Computed values

Q: What does r2SCAN+rVV10 give for a neutral Al atom on Si's site in H/Si(001)-(2×1) surface subjected to −3.0% in-plane biaxial strain (cell area 2.22 nm²)?
A: The Hirshfeld charge of the Al atom (in the sixth atomic layer) is 0.05 e, the Hirshfeld charge of the Al atom (in the ninth atomic layer) is 0.05 e and the Hirshfeld charge of the Al atom (in the top atomic layer, without that site's H) is 0.20 e.